{"formula": "Cu-Co-Al compound CuCoAl2", "sg": "P4/mmm", "xc": "PBE", "electronic density of states near the Fermi level (within about 0.2 eV) [states/eV per atom]": 0.361, "DOS spin polarization near EF [%]": 1.93, "arithmetic mean of the Voigt and Reuss shear moduli [GPa]": 69.18, "E_Hill [GPa]": 178.4, "stiffness matrix element C11 [GPa]": 202.6, "stiffness matrix element C12 [GPa]": 103.2}
{"formula": "LuAuGe (lutetium gold germanide)", "sg": "P6_3mc", "case": "ε_[0001] = -1%, uniaxial", "xc": "PBEsol", "remark": "doubtful", "electronic density of states near the Fermi level (within about 0.2 eV) [states/eV per atom]": 0.156}
{"formula": "Ca-Ga compound Ca3Ga", "sg": "Fm-3m", "xc": "LDA", "electronic density of states near the Fermi level (within about 0.2 eV) [states/eV per atom]": 0.728, "average electron speed at the Fermi level [10⁵ m/s]": 3.865}
{"formula": "orthorhombic copper germanium selenide", "sg": "Imm2", "case": "(001) biaxial strain, ε = -1%", "xc": "r2SCAN", "electronic density of states near the Fermi level (within about 0.2 eV) [states/eV per atom]": 0.119, "energy difference ΔE with respect to the unstrained lattice [meV atom⁻¹]": 1.161, "average in-plane stress (tensile positive) [GPa]": -0.804}
{"formula": "WNbS2Se2", "sg": "P-6m2", "xc": "LDA", "electronic density of states near the Fermi level (within about 0.2 eV) [states/eV per atom]": 0.486}
{"formula": "Pb2RuSnO6 (lead ruthenium tin oxide)", "sg": "C2/m", "xc": "PBEsol", "electronic density of states near the Fermi level (within about 0.2 eV) [states/eV per atom]": 0.447, "DOS spin polarization near EF [%]": -92.61, "highest spin magnetic moment among all atomic sites [μB]": 1.292}
{"formula": "Au-Zn compound Au7Zn", "sg": "P2/m", "xc": "LDA", "electronic density of states near the Fermi level (within about 0.2 eV) [states/eV per atom]": 0.274}
{"formula": "SnVGe2 (tin vanadium germanide)", "sg": "Pmm2", "case": "in the SnSiGe2 lattice", "xc": "PBEsol", "remark": "doubtful", "electronic density of states near the Fermi level (within about 0.2 eV) [states/eV per atom]": 0.886, "DOS spin polarization near EF [%]": 53.50, "highest spin magnetic moment among all atomic sites [μB]": 0.898}